Computed values

* TcFe2Ba3O9 (P-3m1): r2SCAN+U volume 13.1 A^3/atom
* Al7Pd4Ca3 (C2/m): r²SCAN volume 18.6 A^3/atom
* C10H10CdCl2N2 (P21/c): r2SCAN+rVV10 volume 11.2 A^3/atom
* Sc6RuGa5 (Cmmm): r²SCAN volume 18.1 A^3/atom
* Nb3In2Cl9 (C2/m): r²SCAN volume 26.2 A^3/atom
* Ce2CsS6 (Amm2): r2SCAN+rVV10 volume 27.9 A^3/atom
* In2NaSbO6 (R3): r²SCAN volume 12.6 A^3/atom
* In4Rh5Hf (P4/mmm): r²SCAN volume 16.6 A^3/atom
* C10H10N4PtS4 (P-1): r2SCAN+rVV10 volume 12.1 A^3/atom
* FrLuCuS3 (Cmcm): r2SCAN+rVV10 volume 25.7 A^3/atom
* BAsSe4 (I-4): r2SCAN+rVV10 volume 23.8 A^3/atom
* Ta2IrSe6 (C2/m): r2SCAN+rVV10 volume 22.3 A^3/atom